DFT results

| formula | space group | method | remark | result |
|---|---|---|---|---|
| P-3m1 Sb2Te(0001) on P4/mmm CoPt(100) | - | r2SCAN+rVV10 | - | work of separation 2.16 J/m²; shortest distance across 2.64 Å; contact potential -0.487 eV |
| Cu$_{2}$TeCl | P4mm | r2SCAN+rVV10 | - | volume 21.5 Å³ per atom |
| cubic SiC$_{2}$N$_{4}$(110)/trigonal Si$_{3}$N$_{4}$(10$\bar{1}$0) | - | r2SCAN+rVV10 with HSE06 band edges | - | valence offset (film less substrate) 0.729 eV; conduction offset (film less substrate) 0.149 eV |
| LiSO$_{3}$F (lithium fluorosulfonate) | C2/m | r2SCAN+rVV10 | - | shear modulus 10 GPa; Young's modulus 26 GPa |
| P21/c La2Si2O7(001) on Cmcm TlI(010), fit 2 | - | r2SCAN+rVV10 | - | work of separation 0.686 J/m²; shortest distance across 2.52 Å; interface dipole -0.651 eV |
| Fm-3m Pt(100) on P4/nmm BiOBr(001) | - | r2SCAN+rVV10 | - | shortest distance across 2.52 Å; interface dipole 1.05 eV |
| tetragonal BaCu$_{2}$O$_{2}$(001)/cubic TiPtGe(100) | - | r2SCAN+rVV10 | - | work of separation 2.22 J/m²; shortest distance across 1.94 Å; interface dipole -2.53 eV |
| Y4GaN3 | P63/mmc | r²SCAN | - | mass that the first step takes up as Cu 13.6 % |
| cubic SiC$_{2}$N$_{4}$(100)/tetragonal Ca$_{4}$As$_{2}$O(001) | - | r2SCAN+rVV10 with HSE06 band edges | - | valence offset (film less substrate) -2.84 eV; conduction offset (film less substrate) 0.868 eV |
| F-43m InSb(110) on C2/m Sc2Si2O7(010) | - | r2SCAN+rVV10 | - | work of separation 0.450 J/m²; shortest distance across 2.29 Å; interface dipole 1.12 eV |
| R-3m Ba2NF(0001) on C2/c Y2SiO5(10-1) | - | r2SCAN+rVV10 with HSE06 band edges | - | valence offset (film less substrate) 3.84 eV; conduction offset (film less substrate) -0.879 eV |
| monoclinic NdSe$_{2}$(100)/cubic InP(100) | - | r2SCAN+rVV10 | - | work of separation 0.967 J/m²; shortest distance across 2.86 Å; interface dipole 0.266 eV |
| Ta$_{3}$V/ZrO$_{2}$ | - | r2SCAN with HSE06 band edges | a learned potential made the glass; doubtful | hole barrier 3.86 eV |
| tetragonal InBi(102)/orthorhombic Si$_{2}$N$_{2}$O(100) | - | r2SCAN+rVV10 | - | shortest distance across 2.08 Å |
| Cr(100) contact to ML MoS$_{2}$ | - | r2SCAN+rVV10 with HSE06 band edges | the sheet didn't stay whole; this method failed a lab check: a barrier's change between two contacts, against spectra | electron barrier 0.992 eV; hole barrier 1.09 eV |
| vertical YOI/PtO$_{2}$ heterostructure of monolayers | - | r2SCAN+rVV10 with HSE06 band edges | this method failed a lab check: barrier for holes | hole barrier from the lower sheet into the upper -1.32 eV |
| Cu(001) in contact with lithiophosphate-type Li$_{3}$PO$_{4}$(110) | - | r2SCAN+rVV10 | this method failed a lab check: a work of adhesion's change between two substrates | work of separation 0.550 J/m²; work of adhesion (at most twice the metal's surface energy) 0.555 J/m²; contact angle 137 degrees |
| rhombohedral Bi(01$\bar{1}$5)/fcc Cu(100), lattice match 3 | - | r2SCAN+rVV10 | - | work of separation 1.32 J/m²; shortest distance across 2.60 Å; contact potential -0.638 eV |
| trigonal BaMg$_{2}$Sb$_{2}$(0001)/tetragonal TlSe(100) | - | r2SCAN+rVV10 | - | work of separation 0.578 J/m²; shortest distance across 2.54 Å; interface dipole -1.03 eV |
| trigonal Sb$_{2}$Te(0001)/orthorhombic BiTi$_{8}$O$_{7}$(010) | - | r2SCAN+rVV10 | - | work of separation 0.948 J/m²; shortest distance across 2.88 Å; contact potential 1.64 eV |
| Ge/GaAsSb (Sb fraction 0.0625) on a (110) GaAs substrate | - | HSE06 + SOC | - | hole barrier from the first layer into the second 0.464 eV; calculated first layer's gap 0.711 eV; calculated second layer's gap 1.15 eV |
| hexagonal MoS$_{2}$(0001) with a hexagonal TaSi$_{2}$(0001) overlayer | - | r2SCAN+rVV10 with HSE06 band edges | this method failed a lab check: a barrier's change between two metals on one substrate | electron barrier 0.509 eV; hole barrier 0.938 eV |
| cubic InSb(110)/hexagonal InGaO$_{3}$(10$\bar{1}$2) | - | r2SCAN+rVV10 | - | work of separation 0.814 J/m²; shortest distance across 2.09 Å; interface dipole -1.24 eV |
| cubic GaAs(110)/tetragonal LaOF(100) | - | r2SCAN+rVV10 with HSE06 band edges | - | valence offset (film less substrate) 3.23 eV; conduction offset (film less substrate) -1.86 eV |